{"formula": "Zr₄NbIn₃", "sg": "I4/mcm, #140", "xc": "DFT-r2SCAN", "Zr 4d orbital occupancy per atom": 3.0, "centre of gravity of the occupied Zr 4d states with respect to the Fermi energy [eV]": -1.43, "Nb 4d orbital occupancy per atom": 4.2, "centre of gravity of the occupied Nb 4d states with respect to the Fermi energy [eV]": -1.57, "In 5s orbital occupancy per atom": 1.1, "centre of gravity of the occupied In 5s states with respect to the Fermi energy [eV]": -6.04}
{"formula": "MgCrAu₆", "sg": "P4/mmm, #123", "xc": "DFT-r2SCAN", "Cr 3d orbital occupancy per atom": 5.0, "centre of gravity of the occupied Cr 3d states with respect to the Fermi energy [eV]": -1.48, "Au 5d orbital occupancy per atom": 9.8, "centre of gravity of the occupied Au 5d states with respect to the Fermi energy [eV]": -4.76}
{"formula": "Au8Ga2Sn", "sg": "C2/m", "xc": "DFT-r2SCAN", "Au 5d orbital occupancy per atom": 9.7, "centre of gravity of the occupied Au 5d states with respect to the Fermi energy [eV]": -4.58, "Ga 4s orbital occupancy per atom": 1.4, "centre of gravity of the occupied Ga 4s states with respect to the Fermi energy [eV]": -6.55, "Ga 4p orbital occupancy per atom": 2.2, "centre of gravity of the occupied Ga 4p states with respect to the Fermi energy [eV]": -4.14}
{"formula": "K₂CaCuBr₅", "sg": "Cmc2₁, #36", "xc": "r2SCAN+rVV10", "K 3p orbital occupancy per atom": 6.0, "mean energy of the filled potassium 3p states measured from the valence band edge [eV]": -13.65, "Cu 3d orbital occupancy per atom": 9.9, "mean energy of the filled copper 3d states measured from the valence band edge [eV]": -0.78, "Br 4p orbital occupancy per atom": 5.7, "mean energy of the filled bromine 4p states measured from the valence band edge [eV]": -3.30}